{"compound": "gaseous Hf(SiMe3)(OMe)3⁺", "system": "doublet, cation of: trimethoxo(trimethylsilyl)hafnium", "method": "ωB97X-D3(BJ)", "zero-point energy EZP [eV]": 6.439}
{"compound": "gaseous CoMe(CO)2⁺", "system": "doublet, cation of: dicarbonyl(methyl)cobalt", "method": "ωB97X-D3(BJ)", "remark": "a ground state's spin is unsure", "zero-point energy EZP [eV]": 1.391}
{"compound": "gaseous HfCp2Me⁻", "system": "singlet, anion of: bis(cyclopentadienyl)(methyl)hafnium", "method": "ωB97X-D3(BJ)", "remark": "more diffuse functions might bind the anion more", "zero-point energy EZP [eV]": 5.435}
{"compound": "gaseous SF2Br⁻", "system": "singlet, anion of: bromodifluorosulfur", "method": "ωB97X-D3(BJ)", "zero-point energy EZP [eV]": 0.138}
{"compound": "gaseous Bi(SH)2", "system": "name: bis(sulfanyl)bismuth", "method": "ωB97X-D3(BJ)", "zero-point energy EZP [eV]": 0.496, "lowest harmonic wavenumber ν̃_min [cm-1]": 99, "highest harmonic frequency [cm-1]": 2752}
{"compound": "gaseous Lu(OH)3⁻", "system": "doublet, anion of: trihydroxolutetium", "method": "ωB97X-D3(BJ)", "zero-point energy EZP [eV]": 0.944, "lowest harmonic wavenumber ν̃_min [cm-1]": 104, "highest harmonic frequency [cm-1]": 4000}
{"compound": "gaseous IrMe(CO)2", "system": "name: dicarbonyl(methyl)iridium", "method": "ωB97X-D3(BJ)", "zero-point energy EZP [eV]": 1.425}
{"compound": "gaseous Au(CNMe)⁺", "system": "singlet, cation of: (methyl isocyanide)gold", "method": "ωB97X-D3(BJ)", "zero-point energy EZP [eV]": 1.304, "lowest harmonic wavenumber ν̃_min [cm-1]": 148, "highest harmonic frequency [cm-1]": 3200}
{"compound": "gaseous GaH2(OSiMe3)⁺", "system": "doublet, cation of: dihydrido(trimethylsiloxo)gallium", "method": "ωB97X-D3(BJ)", "zero-point energy EZP [eV]": 3.454}
{"compound": "gaseous Te(iPr)⁻", "system": "singlet, anion of: isopropyltellurium", "method": "ωB97X-D3(BJ)", "zero-point energy EZP [eV]": 2.535}
{"compound": "gaseous BH(NMe2)", "system": "name: (dimethylamido)hydridoboron", "method": "ωB97X-D3(BJ)", "zero-point energy EZP [eV]": 2.570}
{"compound": "gaseous CoFCl⁺", "system": "quintet, cation of: chlorofluorocobalt", "method": "ωB97X-D3(BJ)", "zero-point energy EZP [eV]": 0.088}
{"compound": "gaseous SnF3Br⁺", "system": "doublet, cation of: bromotrifluorotin", "method": "ωB97X-D3(BJ)", "zero-point energy EZP [eV]": 0.183, "lowest harmonic wavenumber ν̃_min [cm-1]": 57, "highest harmonic frequency [cm-1]": 739}
{"compound": "gaseous C(OH)2⁻", "system": "doublet, in loosely held pieces, anion of: dihydroxocarbon", "method": "ωB97X-D3(BJ)", "zero-point energy EZP [eV]": 0.586, "lowest harmonic wavenumber ν̃_min [cm-1]": 63, "highest harmonic frequency [cm-1]": 4277}
{"compound": "gaseous LaH2(NH2)⁻", "system": "doublet, anion of: amidodihydridolanthanum", "method": "ωB97X-D3(BJ)", "zero-point energy EZP [eV]": 0.824, "lowest harmonic wavenumber ν̃_min [cm-1]": 124, "highest harmonic frequency [cm-1]": 3610}
{"compound": "gaseous TaCl3(NMe2)⁺", "system": "singlet, cation of: trichloro(dimethylamido)tantalum", "method": "ωB97X-D3(BJ)", "zero-point energy EZP [eV]": 2.370}